First-principles data

r2SCAN+rVV10 predicts that Sc5SbTe5 (space group C2/m) has a volume of 27.0 Å³ per atom.

r2SCAN gives SnCoTi10Sb4 (space group I422) a volume of 17.9 Å³ per atom.

r2SCAN gives PdSrAs (space group P6_3/mmc) a volume of 23.7 Å³ per atom.

r2SCAN+U gives NbWO5 (space group C2/c) a volume of 12.2 Å³ per atom.

r2SCAN+rVV10 predicts that Pb2CdTeO6 (space group C2/c) has a volume of 13.9 Å³ per atom.

r2SCAN gives Ti4GeC3 (space group P6_3/mmc) a volume of 11.7 Å³ per atom.

vdW-DF-cx predicts that Bi4SiSe7 (space group P-3m1) has a volume of 26.9 Å³ per atom.

r2SCANh gives TiIn31N32 (space group Pm-3m) a volume of 12.5 Å³ per atom.

r2SCAN predicts that LaPd3Sb2 (space group C2/m) has a volume of 21.3 Å³ per atom.

r2SCAN+rVV10 gives Zn2NCl (space group Pna2_1) a volume of 16.4 Å³ per atom.

r2SCAN gives Ir2Ho2Si (space group Immm) a volume of 19.3 Å³ per atom.

r2SCAN predicts that Zn2SiSe4 (space group I-42m) has a volume of 24.0 Å³ per atom.